Compound, Space group, System, Method, Result
Fe4PtNi, P6/mmm, +1% biaxial strain in the (0001) plane, PBEsol+DMFT, maximum dynamically screened moment of a d shell in the paramagnetic state 1.817 μ_B; maximum equal-time d-shell moment 2.379 μ_B
hexagonal VC, P6_3/mmc, starting prototype: wurtzite, PBEsol+DMFT, maximum dynamically screened moment of a d shell in the paramagnetic state 0.125 μ_B; maximum equal-time d-shell moment 1.720 μ_B; quasiparticle mass enhancement factor m*/m_b 1.185